{"compound": "K2PtI2Br2", "space_group": "Cmmm", "method": "MACE-MPA-0+D3(BJ) (machine-learned potential)", "bulk modulus [GPa]": 11}